Formula  Theory  Remark  Reaction enthalpy for dissociation at 298 K [kJ mol⁻¹]  Free energy change ΔG for the reaction at 298 K, 1 bar [kJ mol⁻¹]  Free energy change ΔG for the reaction at 500 K, 1 bar [kJ mol⁻¹]  Free energy change ΔG for the reaction at 700 K, 1 bar [kJ mol⁻¹]
gas-phase reaction [In(NHMe)3]2 → 2 In(NHMe)3  ωB97M-V//PBE0-D3(BJ)  not checked against measurements  200.8  137  94  51